1. CaY3CO3 (Pm-3m): DFT (r2SCAN) reflectance difference between polarizations at 555 nm 0 points
2. MgSb2(BF4)2F6 (R3): r2SCAN+rVV10 calculated electronic band gap 5.3 eV
3. Cu3Mg2SbO6 (R-3c): DFT (r2SCAN) V/N 12 Å³ per atom
4. MgAl2Si4C6 (P-3m1): DD-r2SCANH E_g^dir − E_g (DD-r2SCANH) 0.73 eV
5. thallium bismuth sulfide (TlBiS2) (R-3m): r2SCAN+rVV10 E_form -0.5 eV atom⁻¹
6. WMo2O6 (P42/mnm), temperature: 300, mass of: W, mass: 96.0: Boltzmann equation in r2SCAN+U, with W's mass set to 96 (remark: without scattering by spins) directionally averaged κ_L at 300 K from the r2SCAN+U phonon BTE with one element's mass altered 28.08 W m-1 K-1, phonon thermal conductivity κ_ph in the best heat-conducting direction at 300 K with the mass of one atomic species altered (Boltzmann transport, r2SCAN with a Hubbard U correction) 28.79 W m-1 K-1, κ_lat along the lowest-conductivity axis (T = 300 K, BTE, r²SCAN+U, mass of one atomic species changed) 26.68 W m-1 K-1, ratio of highest to lowest directional lattice thermal conductivity at 300 K from the Boltzmann transport equation with r2SCAN+U and a modified atomic mass for one element 1.08, r2SCAN+U BTE mean phonon thermal conductivity κ_ph at 300 K with no isotope disorder and the mass of one element substituted 29.09 W m-1 K-1, lattice thermal conductivity along the a axis at 300 K from the Boltzmann transport equation using r²SCAN+U, with the mass of one element altered 28.79 W m-1 K-1
7. HgMoAsPSe2 (P3m1), gap: HSE06, wavelength: 954, thickness: 500: r2SCAN+rVV10 with independent particles and HSE06's gap, at long wavelengths index of refraction n(λ → ∞) at the independent-particle level 3.87, independent-particle birefringence Δn in the long-wavelength limit 0.696
8. InTe2 (P-3m1): r2SCAN+rVV10 density 6.79 g cm⁻³, decomposition energy ΔE_d (compound minus competing phases) 119 meV per atom, cohesive energy E_c 2.77 eV atom⁻¹, density of states at the Fermi level 0.54 per eV per atom
9. 1T-ZrTe2 (P-3m1): r2SCAN+D4 visible light transmittance of a film 10 nm thick 59 %, hyperbolic window width ΔE 0.00 eV, C* 21, lightness index L* 66, colour coordinate a* 13, b* (yellowness/blueness) 17
10. ThRuAsO (P4/nmm): linear response in r2SCAN electron-phonon coupling parameter λ_el-ph 0.92
11. (1 1 1)-oriented RhPdP surface (F-43m): DFT-PBEsol surface formation energy 1.2 J m-2
12. Zr8Os (R-3), no spin: DFT (r2SCAN) V/N 22 Å³ per atom
13. AlSi4C4N (R3m): hybrid DFT (HSE06) V/N 10 Å³ per atom
14. Sr2Fe3Al9 (Cmcm): DFT (r2SCAN) E_form -0.1 eV atom⁻¹
15. BeCo2O4 (Pnma): DFT (r2SCAN) net spin moment 0.0 μ_B/atom
16. AgZnAuSiTe4 (I-4), temperature: 600, bands: hse06, carriers: holes, doping: 19: strained cells' stresses (r2SCAN) longitudinal (P-wave) modulus fed into AMSET 77 GPa
17. Cu2WTe4 (I-42m): DFT (r2SCAN) density 6.65 g cm⁻³, decomposition energy ΔE_d (compound minus competing phases) 12 meV per atom, cohesive energy E_c 3.64 eV atom⁻¹
18. AgCd3 (Fm-3m): DFT (r2SCAN) net spin moment 0.0 μ_B/atom
19. GaAl2SI5 (P-1): hybrid DFT (HSE06) calculated electronic band gap 3.8 eV
20. Hf2Nb9Tc (P4/mmm): DFT (r2SCAN) density 9.80 g cm⁻³, decomposition energy ΔE_d (compound minus competing phases) 21 meV per atom, cohesive energy E_c 6.48 eV atom⁻¹, density of states at the Fermi level 1.24 per eV per atom
21. Rb3AsTe3 (C2/c): r2SCAN+rVV10 E_form -0.9 eV atom⁻¹
22. ZrTi4InGaC3 (R3m): DFT (r2SCAN) V/N 14 Å³ per atom
23. ZrNb3N4 (P-6m2): DFT (r2SCAN) calculated electronic band gap 0.0 eV
24. La2ZnGaN2 (P4mm): r2SCAN, for the best-conducting or the mean polarisation (remark: above a zero of ε1 at 2.40 eV that is too damped to count) ħω_p of the lowest plasmon (most conductive polarisation or polarisation average) 12.67 eV
25. Li2Ti3Pt2AuAl3 (Imm2): B3LYP (remark: without LO-TO splitting) highest Γ-point phonon frequency 439 cm⁻¹
26. Lu3YO6 (Ia-3): r2SCAN with the gap of HSE06, with independent particles highest principal refractive index n_max (λ → ∞) 1.92, effective single-oscillator energy 10.8 eV
27. ScNb3O6 (P6322): r2SCANh V/N 12 Å³ per atom
28. TiTaVO6 (P42nm): r2SCAN+U rigidity modulus 93 GPa, elastic modulus 247 GPa
29. (1 1 0)-oriented LaDyTi2O5S2 surface (I4mm): DFT (r2SCAN) surface formation energy 1.0 J m-2
30. Li2MgNbO2F3 (Imm2), temperature: 300: DFT (r2SCAN) lattice thermal conductivity along the most conductive direction at 300 K (BTE, r2SCAN) 7.88 W m-1 K-1, r2SCAN-BTE orientationally averaged lattice thermal conductivity at 300 K in the isotopically pure limit 4.82 W m-1 K-1, r2SCAN BTE 4ph share of heat-carrying phonon scattering at T = 300 K 22.6 %, phonon mean free path at 50% cumulative lattice thermal conductivity at 300 K (BTE, r2SCAN) 7.4 nm, lattice thermal conductivity along the a axis at 300 K from the Boltzmann transport equation with r2SCAN 7.88 W m-1 K-1, lattice thermal conductivity along the b axis at 300 K (BTE, r2SCAN) 1.63 W m-1 K-1
31. (0001)-oriented K3C4S surface (P-3m1): r2SCAN+rVV10 surface formation energy 0.2 J m-2
32. PbPtS (P213), temperature: 300: r2SCAN+rVV10 lattice thermal conductivity along the most conductive direction at 300 K (BTE, r2SCAN) 9.85 W m-1 K-1, r2SCAN-BTE orientationally averaged lattice thermal conductivity at 300 K in the isotopically pure limit 9.96 W m-1 K-1, r2SCAN BTE 4ph share of heat-carrying phonon scattering at T = 300 K 10.0 %, phonon mean free path at 50% cumulative lattice thermal conductivity at 300 K (BTE, r2SCAN) 118.2 nm, lattice thermal conductivity along the a axis at 300 K from the Boltzmann transport equation with r2SCAN 9.85 W m-1 K-1, lattice thermal conductivity along the b axis at 300 K (BTE, r2SCAN) 9.85 W m-1 K-1